Simulation summary

DFT-r2SCAN gives a neutral La vacancy in CsLaTe2 [R-3m] (28-atom cell) a total magnetization of the cell of 3 Bohr magnetons and a maximum site-projected spin moment of 0.347 Bohr magnetons.

DFT-PBEsol predicts that a neutral S vacancy (site 4 of 5) in KCr3S5 [C2/m] (36-atom cell) (remark: not the ground state) has a total magnetization of the cell of 36 Bohr magnetons and a maximum site-projected spin moment of 2.906 Bohr magnetons.

rVV10 gives a neutral P vacancy (site 1 of 4) in P [Amm2] (24-atom cell) (remark: doubtful) a total magnetization of the cell of 0.481 Bohr magnetons and a maximum site-projected spin moment of 0.069 Bohr magnetons.

DFT-PBEsol gives a gallium substitutional on beryllium in K2SrBe2F8 [R-3m] (1 in every 8 substituted) a total magnetization of the cell of 1 Bohr magnetons.

DFT (LDA) gives a silicon substitutional on arsenic (4-fold site) in Na3Ca3AlAs4 [P63mc] (1 in every 16 substituted) (remark: doubtful: the moment doesn't fit the electron count, so bands are partly filled on this k-mesh) a total magnetization of the cell of 0.889 Bohr magnetons and a maximum site-projected spin moment of 0.463 Bohr magnetons.

r²SCAN+rVV10 gives a germanium substitutional on aluminum in BaAl2Ti2O8 [P-3] (1 in every 4 substituted) a total magnetization of the cell of 0.998 Bohr magnetons and a maximum site-projected spin moment of 0.575 Bohr magnetons.

DFT (LDA) gives a bismuth substitutional on lead (site 7 of 9) in Pb5Ge3O11 (PGO) [P3] (1 in every 15 substituted) (remark: doubtful) a total magnetization of the cell of 0.099 Bohr magnetons and a maximum site-projected spin moment of 0.013 Bohr magnetons.

DFT-r2SCAN gives a silicon substitutional on aluminum in gadolinium orthoaluminate perovskite (1 in every 8 substituted) a total magnetization of the cell of 55 Bohr magnetons and a maximum site-projected spin moment of 6.646 Bohr magnetons.

r²SCAN+D3(BJ)-ATM gives a zirconium substitutional on niobium in Sr2InNbO6 [P21/c] (1 in every 4 substituted) a total magnetization of the cell of 0.975 Bohr magnetons and a maximum site-projected spin moment of 0.099 Bohr magnetons.

DFT-r2SCAN gives a neutral titanium antisite on the germanium site in TiIrCoGe [I-4m2] (32-atom host supercell) (remark: doubtful: the moment doesn't fit the electron count, so bands are partly filled on this k-mesh) a total magnetization of the cell of 1.312 Bohr magnetons and a maximum site-projected spin moment of 0.524 Bohr magnetons.

DFT-r2SCAN predicts that a neutral vacant potassium site in KNa2AsI6 [R3] (40-atom host supercell) has a total magnetization of the cell of 1 Bohr magnetons and a maximum site-projected spin moment of 0.092 Bohr magnetons.

HISS predicts that a neutral N interstitial in Mn4GeS8 [R-3m] (26-atom cell) has a total magnetization of the cell of 29 Bohr magnetons and a maximum site-projected spin moment of 4.271 Bohr magnetons.

DFT-PBEsol gives a neutral P vacancy in GaBPAs [R3m] (under -1.2% of biaxial strain in the (0001) plane (on the ordered crystal's own axes), 28-atom cell) a total magnetization of the cell of 0.925 Bohr magnetons and a maximum site-projected spin moment of 0.239 Bohr magnetons.

r²SCAN+rVV10 predicts that a gold substitutional on indium in InGaZnO4 (indium gallium zinc oxide) [R3m] (1 in every 4 substituted) has a total magnetization of the cell of 2 Bohr magnetons and a maximum site-projected spin moment of 0.906 Bohr magnetons.

DFT (LDA) predicts that a bismuth substitutional on tellurium in ordered WSe1.5Te0.5 [Pmm2] (1 in every 4 substituted) (remark: doubtful: the moment doesn't fit the electron count, so bands are partly filled on this k-mesh) has a total magnetization of the cell of 0.607 Bohr magnetons and a maximum site-projected spin moment of 0.120 Bohr magnetons.

AM05 gives a zinc substitutional on copper in cupric molybdate-III (1 in every 4 substituted) (remark: not the ground state; doubtful) a total magnetization of the cell of 0.002 Bohr magnetons and a maximum site-projected spin moment of 0.003 Bohr magnetons.

optB88-vdW predicts that a silicon substitutional on nitrogen (site 3 of 4) in ordered Y3Sc0.5In0.5N4 [P2/m] (1 in every 16 substituted) has a total magnetization of the cell of 0.999 Bohr magnetons and a maximum site-projected spin moment of 0.251 Bohr magnetons.

r²SCAN+rVV10 gives Ni substituting for Mg in MgSiO3 post-perovskite [Cmcm] (1 in 10) a total magnetization of the cell of 2 Bohr magnetons and a maximum site-projected spin moment of 1.631 Bohr magnetons.

r²SCAN+rVV10 predicts that a neutral vacant potassium site in KMnCl3 (potassium manganese trichloride) [P21/m] (30-atom host supercell) (remark: not the ground state) has a total magnetization of the cell of 29 Bohr magnetons and a maximum site-projected spin moment of 4.382 Bohr magnetons.

DFT-PBEsol predicts that a neutral vacant palladium site (site 5 of 5) in MgMnPd14 [P4/mmm] (32-atom host supercell) (remark: doubtful) has a total magnetization of the cell of 10.41 Bohr magnetons.

DFT-PBEsol gives a lead substitutional on gallium in ordered In0.75Ga0.25N [P-4m2] (1 in every 8 substituted) (remark: doubtful: the moment doesn't fit the electron count, so bands are partly filled on this k-mesh) a total magnetization of the cell of 0.750 Bohr magnetons and a maximum site-projected spin moment of 0.087 Bohr magnetons.

rMS-RPBEl gives a neutral Cd vacancy (site 1 of 2) in CdZnS2 [Pmm2] (24-atom cell) (remark: doubtful: the moment doesn't fit the electron count, so bands are partly filled on this k-mesh) a total magnetization of the cell of 1.554 Bohr magnetons and a maximum site-projected spin moment of 0.213 Bohr magnetons.

optB88-vdW gives C substituting for N (4-fold site) in NaLi2H3N2 [Pm] (1 in 8) a total magnetization of the cell of 1 Bohr magnetons and a maximum site-projected spin moment of 0.587 Bohr magnetons.

r²SCAN+rVV10 gives a phosphorus substitutional on oxygen (5-fold site) in YVO3 [Pnma] (1 in every 24 substituted) a total magnetization of the cell of 15 Bohr magnetons and a maximum site-projected spin moment of 1.615 Bohr magnetons.

DFT-PBEsol predicts that a bismuth substitutional on antimony in MnSb2O6 (manganese(II) antimonate) [P-31m] (8.33% Bi-doped) (remark: doubtful: the moment doesn't fit the electron count, so bands are partly filled on this k-mesh) has a total magnetization of the cell of 29.87 Bohr magnetons and a maximum site-projected spin moment of 4.274 Bohr magnetons.

DFT-r2SCAN gives a neutral vacant sulfur site in BaMgS2O8 [R-3] (48-atom host supercell) a total magnetization of the cell of 6 Bohr magnetons and a maximum site-projected spin moment of 1.439 Bohr magnetons.

r²SCAN+D3(BJ)-ATM gives a hydrogen substitutional on oxygen in scheelite-type yttrium vanadate [I41/a] (6.25% H-doped) a total magnetization of the cell of 1 Bohr magnetons and a maximum site-projected spin moment of 0.748 Bohr magnetons.

HSE06+D3(BJ) predicts that a neutral vacant sulfur site (site 3 of 5) in ordered MoS1.25Se0.25Te0.5 [Pm] (24-atom host supercell) (remark: doubtful) has a total magnetization of the cell of 0.500 Bohr magnetons and a maximum site-projected spin moment of 0.369 Bohr magnetons.

DFT-PBEsol gives a zirconium substitutional on tantalum in AgTaO3 (silver tantalate) [R-3c] (1 in every 8 substituted) (remark: doubtful) a total magnetization of the cell of 0.461 Bohr magnetons and a maximum site-projected spin moment of 0.027 Bohr magnetons.

SOGGA gives an arsenic substitutional on sulfur (site 1 of 4) in CsCrP2S7 [C2] (1 in every 28 substituted) (remark: doubtful: the run may have ended in a false, metastable or unconverged electronic or spin state) a total magnetization of the cell of 13 Bohr magnetons.

DFT-PBEsol predicts that a neutral vacant oxygen site (site 6 of 7) in BaCrP2O7 [P-1] (44-atom host supercell) has a total magnetization of the cell of 16 Bohr magnetons and a maximum site-projected spin moment of 3.233 Bohr magnetons.

DD-RSH-CAM gives a cadmium substitutional on copper in KCuTe [P63/mmc] (1 in every 8 substituted) (remark: doubtful) a total magnetization of the cell of 0.000 Bohr magnetons and a maximum site-projected spin moment of 0.000 Bohr magnetons.